Calculated properties

crystal & symmetry & case & theory & remark & result \\
\hline
o-hafnium dioxide & Pca2$_1$ & magnesium incorporated on the hafnium sublattice (MgHf), -1 charge state, S = 1/2, symmetry close to C1 & PBEsol on HSE06 geometries & this charge is never the stable one; the electron may be partly the host's own & net unpaired spin on all hafnium atoms combined -0.03 electrons; net unpaired spin on all magnesium atoms combined 0.00 electrons; net unpaired spin on all oxygen atoms combined 1.03 electrons \\
ordered Hf$_{0.5}$Zr$_{0.5}$O$_2$ & Pc & complex of an oxygen self-interstitial and silicon incorporated on the hafnium sublattice ($\mathrm{O_{i}}$–$\mathrm{Si_{Hf}}$), ferroelectric orthorhombic phase with alternating (001) planes of Hf and Zr, q = -1, S = 1/2, near-C1 symmetry & r2SCAN on HSE06 geometries & this charge is never the stable one & net unpaired spin on all hafnium atoms combined 0.00 electrons; net unpaired spin on all oxygen atoms combined 1.03 electrons; net unpaired spin on all silicon atoms combined 0.00 electrons; net unpaired spin on all zirconium atoms combined -0.03 electrons \\